Simulation summary

r²SCAN + SOC gives p-type carriers in NbO(PO4) [Pna2_1, no. 33] a thermopower at 900 K for a doping level of 1e+18 cm⁻³ of 802 μV K⁻¹, a thermopower at 900 K for a doping level of 1e+19 cm⁻³ of 603 μV K⁻¹, a thermopower at 900 K for a doping level of 1e+20 cm⁻³ of 405 μV K⁻¹ and a thermopower at 900 K for a doping level of 1e+21 cm⁻³ of 209 μV K⁻¹. r²SCAN + SOC predicts that electrons in Sn2SeS3 [Cm] has a thermopower at 900 K for a doping level of 1e+18 cm⁻³ of -687 μV K⁻¹, a thermopower at 900 K for a doping level of 1e+19 cm⁻³ of -492 μV K⁻¹, a thermopower at 900 K for a doping level of 1e+20 cm⁻³ of -297 μV K⁻¹ and a thermopower at 900 K for a doping level of 1e+21 cm⁻³ of -121 μV K⁻¹. HSE06 + SOC gives n-type carriers in CaBi6O4(PO4)4 [P-1, no. 2] a thermopower at 900 K for a doping level of 1e+18 cm⁻³ of -745 μV K⁻¹, a thermopower at 900 K for a doping level of 1e+19 cm⁻³ of -546 μV K⁻¹, a thermopower at 900 K for a doping level of 1e+20 cm⁻³ of -348 μV K⁻¹ and a thermopower at 900 K for a doping level of 1e+21 cm⁻³ of -146 μV K⁻¹. HSE06 + SOC gives p-type carriers in wolframite-type MgMoO4 a thermopower at 900 K for a doping level of 1e+18 cm⁻³ of 846 μV K⁻¹, a thermopower at 900 K for a doping level of 1e+19 cm⁻³ of 648 μV K⁻¹, a thermopower at 900 K for a doping level of 1e+20 cm⁻³ of 450 μV K⁻¹ and a thermopower at 900 K for a doping level of 1e+21 cm⁻³ of 252 μV K⁻¹. HSE predicts that n-type carriers in Nd2O2S [P-3m1, no. 164] has a thermopower at 900 K for a doping level of 1e+18 cm⁻³ of -643 μV K⁻¹, a thermopower at 900 K for a doping level of 1e+19 cm⁻³ of -445 μV K⁻¹, a thermopower at 900 K for a doping level of 1e+20 cm⁻³ of -253 μV K⁻¹ and a thermopower at 900 K for a doping level of 1e+21 cm⁻³ of -102 μV K⁻¹. r²SCAN + SOC predicts that electrons in TiSn7O16 [Immm] has a thermopower at 900 K for a doping level of 1e+18 cm⁻³ of -508 μV K⁻¹, a thermopower at 900 K for a doping level of 1e+19 cm⁻³ of -315 μV K⁻¹, a thermopower at 900 K for a doping level of 1e+20 cm⁻³ of -157 μV K⁻¹ and a thermopower at 900 K for a doping level of 1e+21 cm⁻³ of -64 μV K⁻¹. r²SCAN + SOC predicts that p-type carriers in BaPbSi2O6 [Cmcm, no. 63] has a thermopower at 900 K for a doping level of 1e+18 cm⁻³ of 828 μV K⁻¹, a thermopower at 900 K for a doping level of 1e+19 cm⁻³ of 630 μV K⁻¹, a thermopower at 900 K for a doping level of 1e+20 cm⁻³ of 431 μV K⁻¹ and a thermopower at 900 K for a doping level of 1e+21 cm⁻³ of 233 μV K⁻¹. HSE06 + SOC gives n-type carriers in YBiO4 [I4_1/a, no. 88] a thermopower at 900 K for a doping level of 1e+18 cm⁻³ of -527 μV K⁻¹, a thermopower at 900 K for a doping level of 1e+19 cm⁻³ of -331 μV K⁻¹ and a thermopower at 900 K for a doping level of 1e+20 cm⁻³ of -152 μV K⁻¹. r²SCAN + SOC predicts that n-type carriers in Cu2HgO4 [I4_1/a, no. 88] (remark: The undoped crystal's own electrons and holes change the coefficient by 10 μV/K or more up to 10¹⁹ per cm³ at 600 K and up to 10²⁰ at 900 K, and the second set's often at heavier doping and lower temperature too. Those values hang on the gap, and on giving electrons and holes the same relaxation time. r2SCAN usually makes a gap too narrow. HSE06 gives these bands a gap of 1.58 eV) has a thermopower at 900 K for a doping level of 1e+18 cm⁻³ of -229 μV K⁻¹, a thermopower at 900 K for a doping level of 1e+19 cm⁻³ of -241 μV K⁻¹, a thermopower at 900 K for a doping level of 1e+20 cm⁻³ of -278 μV K⁻¹ and a thermopower at 900 K for a doping level of 1e+21 cm⁻³ of -142 μV K⁻¹. HSE06 + SOC gives p-type carriers in BaBi2O4 [R-3m, no. 166] a thermopower at 900 K for a doping level of 1e+18 cm⁻³ of 723 μV K⁻¹, a thermopower at 900 K for a doping level of 1e+19 cm⁻³ of 524 μV K⁻¹, a thermopower at 900 K for a doping level of 1e+20 cm⁻³ of 327 μV K⁻¹ and a thermopower at 900 K for a doping level of 1e+21 cm⁻³ of 144 μV K⁻¹. r²SCAN + SOC predicts that p-type carriers in SrLa2Ta2N6 [I4/mmm, no. 139] (remark: The undoped crystal's own electrons and holes change the coefficient by 10 μV/K or more up to 10¹⁹ per cm³ at 600 K and up to 10²⁰ at 900 K, and the second set's often at heavier doping and lower temperature too. Those values, of which some even have their sign reversed, hang on the gap, and on giving electrons and holes the same relaxation time. r2SCAN usually makes a gap too narrow. HSE06 gives these bands a gap of 0.85 eV) has a thermopower at 900 K for a doping level of 1e+18 cm⁻³ of -113 μV K⁻¹, a thermopower at 900 K for a doping level of 1e+19 cm⁻³ of -45 μV K⁻¹, a thermopower at 900 K for a doping level of 1e+20 cm⁻³ of 220 μV K⁻¹ and a thermopower at 900 K for a doping level of 1e+21 cm⁻³ of 101 μV K⁻¹. r²SCAN + SOC predicts that n-type carriers in SrAl2SiO3N2 [P2_12_12_1, no. 19] has a thermopower at 900 K for a doping level of 1e+18 cm⁻³ of -519 μV K⁻¹, a thermopower at 900 K for a doping level of 1e+19 cm⁻³ of -322 μV K⁻¹ and a thermopower at 900 K for a doping level of 1e+20 cm⁻³ of -144 μV K⁻¹. HSE06 + SOC gives holes in Zn2SnSiP4 [I-4] a thermopower at 900 K for a doping level of 1e+18 cm⁻³ of 702 μV K⁻¹, a thermopower at 900 K for a doping level of 1e+19 cm⁻³ of 504 μV K⁻¹, a thermopower at 900 K for a doping level of 1e+20 cm⁻³ of 309 μV K⁻¹ and a thermopower at 900 K for a doping level of 1e+21 cm⁻³ of 134 μV K⁻¹. r²SCAN + SOC predicts that electrons in HgCd4Se5 [R3m] (remark: The undoped crystal's own electrons and holes change the coefficient by 10 μV/K or more up to 10¹⁸ per cm³ at 900 K, and the second set's often at heavier doping and lower temperature too. Those values hang on the gap, and on giving electrons and holes the same relaxation time. r2SCAN usually makes a gap too narrow. HSE06 gives these bands a gap of 0.86 eV) has a thermopower at 900 K for a doping level of 1e+18 cm⁻³ of -231 μV K⁻¹ and a thermopower at 900 K for a doping level of 1e+19 cm⁻³ of -142 μV K⁻¹. HSE06 + SOC predicts that p-type carriers in RuBi4I2 [I4/m, no. 87] has a thermopower at 900 K for a doping level of 1e+18 cm⁻³ of -308 μV K⁻¹, a thermopower at 900 K for a doping level of 1e+19 cm⁻³ of 295 μV K⁻¹, a thermopower at 900 K for a doping level of 1e+20 cm⁻³ of 348 μV K⁻¹ and a thermopower at 900 K for a doping level of 1e+21 cm⁻³ of 149 μV K⁻¹. r²SCAN + SOC predicts that electrons in SrCaO2 [I41/amd] has a thermopower at 900 K for a doping level of 1e+18 cm⁻³ of -662 μV K⁻¹, a thermopower at 900 K for a doping level of 1e+19 cm⁻³ of -464 μV K⁻¹, a thermopower at 900 K for a doping level of 1e+20 cm⁻³ of -273 μV K⁻¹ and a thermopower at 900 K for a doping level of 1e+21 cm⁻³ of -106 μV K⁻¹.